PBEsol+DMFT run on (100) tetragonal ScTiTaO₆ surface in P4₂nm, tetragonal, film 7.1 angstroms in thickness finished: largest long-lived d-shell local moment in the paramagnetic state = 0.003 μB, largest instantaneous d-shell magnetic moment = 1.183 μB